Q: What does r2SCAN+rVV10 give for the etch step (*Si)3SiF + CF2(g) → (*Si)2SiF-CF2-*Si (CF2 inserting into the Si-Si back bond) on Si(111):F with one F per top Si (1.15 nm² slab cell) (remark: this method missed its lab check on barriers)?
A: The activation energy Ea, referenced to the adsorbed state is 0.18 eV, the ETS relative to the separated reactants is -0.05 eV, the reverse barrier is 1.16 eV and the effective barrier, defined as the largest rise from any state to a later state is 0.18 eV.

Task: estimate the optB88-vdW//r2SCAN+rVV10 result for the reaction pyrrole → NC4H4* + H* (by N-H scission, opening one of the surface's Si-O bonds) on SiOCH, modeled as methylated amorphous SiO2 with 2.8 Si-CH3 and 1.4 OH per nm² (in-plane cell area 1.45 nm²) (remark: r2SCAN+rVV10 missed its lab check on barriers; one patch of a glass that a learned potential made; the slab may have a lower form).
Answer: activation energy Ea referenced to the adsorbed state 2.13 eV and apparent activation energy relative to the separated reactants 1.32 eV